ordered Ga0.5Al0.5N [P3m1, #156], (0001)-plane biaxial strain: -1%
functional: CHGNet 0.3.0 (machine-learned potential)
volume: 11 Å^3/atom

Li2ZrMoO6 [R3, #146], under 7.5 GPa pressure
functional: HSE06@PBE
calculated band gap E_g: 4.5 eV

Al2AsN [Cm, #8], (010)-plane biaxial strain: -0.5%
functional: r2SCAN
unit cell dimension a: 12.83 Å
lattice parameter b: 3.571 Å
cell parameter along the c axis: 6.087 Å
ρ: 3.823 g/cm³
mean NN distance: 2.045 Å
shortest N nearest-neighbour distance: 1.883 Å

AlRh2 [I4/mmm, #139]
functional: PBEsol
lowest optical-branch frequency at the BZ center (negative for an imaginary mode): 121.0 cm-1

GeSi5N8 [Pm], +2% uniaxial strain along [010]
functional: PET-OMAD-S (machine-learned potential)
energy relative to the unstrained structure: 5.601 meV per atom
uniaxial stress (tension positive): 8.274 GPa

HfSnO4 [P21/m, #11]
functional: PET-OMat-S (machine-learned potential)
volume: 12 Å^3/atom

ordered FeS0.5Se0.5 [P4mm, #99]
functional: rev-vdW-DF2
volume: 17 Å^3/atom

2H-SnS2 [P-3m1], +1% uniaxial strain along [1-100]
functional: PBE+D3(BJ)
energy relative to the unstrained structure: 0.759 meV per atom
uniaxial stress (tension positive): 1.119 GPa

CoCu [C2/m, #12]
functional: rev-vdW-DF2
magnetic moment per atom: 0.8 Bohr magnetons per atom

MoAg [R-3m, #166]
functional: PW91
calculated band gap E_g: 0.0 eV

Li2CrMn2O7 [P-1, #2]
functional: PBE+U
magnetic moment per atom: 0.7 Bohr magnetons per atom

W3ReS4Se4 [P3m1, #156]
functional: rev-vdW-DF2
volume: 19 Å^3/atom

ordered Sc0.875In0.125N [P2/m, #10], under 12 GPa pressure
functional: PBEsol
remark: doubtful: the gap is so narrow that the bands may be inverted
CBM effective mass: 0.23 m₀

Tl2SbBi [P4/mmm, #123]
functional: PBE+D3
DOS within ~0.2 eV of E_F: 0.471 states/eV per atom

YSc2GaN4 [P2/m, #10]
functional: PBEsol
CBM effective mass: 0.21 m₀

Co3TeF12 [I4/mmm, #139]
functional: PBE+U
calculated band gap on the k-point mesh, which may exceed the true gap (0 if below 0.1 eV): 0.75 eV

PdCoNi2 [F-43m, #216]
functional: revPBE
magnetic moment per atom: 0.9 Bohr magnetons per atom

Cr2CoPb [Fm-3m, #225]
functional: SevenNet-l3i5 (machine-learned potential)
volume: 15 Å^3/atom

bcc indium metal
functional: r2SCAN
DOS within ~0.2 eV of E_F: 0.460 states/eV per atom
Fermi-surface average of v_F: 15.43 10⁵ m/s
stiffness matrix element C11: 36.25 GPa
stiffness matrix element C12: 42.64 GPa
stiffness matrix element C44: 5.82 GPa

ordered Hf0.5Zr0.5W2 [F-43m, #216], (001)-plane biaxial strain: +3%
functional: LDA
calculated band gap E_g: 0.0 eV

Ga5AlAs3Sb3 [R3, #146]
functional: PBEsol
DOS within ~0.4 eV of E_F: 0.050 states/eV per atom

GeTiO4 [P312, #149]
functional: PBE0
calculated band gap E_g: 6.4 eV

MoSeTe [P-6m2, #187]
functional: SevenNet-0+D3(BJ) (machine-learned potential)
bulk modulus: 63 GPa

ordered Si1.5Ge0.5C [Cm, #8], (001)-plane biaxial strain: -1.6%
functional: PBEsol
DOS within ~0.4 eV of E_F: 0.147 states/eV per atom